Calculated properties

Li2AuP [P63/mmc], (0001) plane strained biaxially by +2.4% by DFT (PBEsol) => lattice constant a 4.333 Å, lattice constant c 7.670 Å, density 6.439 g/cm³, mean distance to the nearest neighbour 2.520 Å, shortest distance from Au to its first shell of neighbours 2.502 Å, longest distance from Au to its first shell of neighbours 2.502 Å
SnSi5 [I-4m2], on the lattice of GeSi5 by DFT (PBEsol) (remark: doubtful: differences from other cells or methods may come from unequal k-meshes, smearings or other settings; without LO-TO splitting) => highest zone-center phonon frequency 521 cm⁻¹